Calculated properties

1. Ca2 Cr1 O6 V1 [C2/m]: PBEsol average volume per atom 10.5 Å^3/atom
2. Sn4Pb2STe5 [P3m1]: HSE06 calculated band gap 0.43 eV
3. Au2Ag2SnBi [Cmcm]: PET-OMat-S (machine-learned potential) lowest zone-center optical phonon frequency (negative if imaginary) 25.05 cm^-1
4. Fe1 Ga5 [I4/mcm]: PET-OMat-S (machine-learned potential) Hill shear modulus 35.37 GPa, E_Hill 92.35 GPa, second-order elastic constant C11 140.3 GPa, second-order elastic constant C12 27.64 GPa, second-order elastic constant C13 52.28 GPa, second-order elastic constant C33 180.3 GPa
5. Ag6 Au2 P1 [Immm]: r2SCAN ΔEf 0.05 eV atom⁻¹
6. Ni1 Si4 Ta2 V1 [Pmm2], P = 3 GPa: HSE12s average DOS within approximately ±0.2 eV of the Fermi level 0.257 states/eV per atom
7. Pd2AlPb [P21/c]: r²SCAN+SOC (remark: doubtful: it includes the strain energy of another functional's geometry) ΔEf -0.50 eV atom⁻¹
8. Ga1 In1 N2 [P-3m1]: SCAN+rVV10 average volume per atom 13.0 Å^3/atom